DFT results

r2SCAN gives SrZn2O3 (Cmc21) an electronic permittivity by r2SCAN of 3.77. r2SCAN gives rhombohedral K2Cd3F8 (R-3m) an electronic permittivity by r2SCAN of 2.05. r2SCAN gives K5Na3Ta3Nb5O24 (P1) an electronic permittivity by r2SCAN of 4.83. r2SCAN gives orthorhombic CaLaI5 (Cmcm) an electronic permittivity by r2SCAN of 4.18.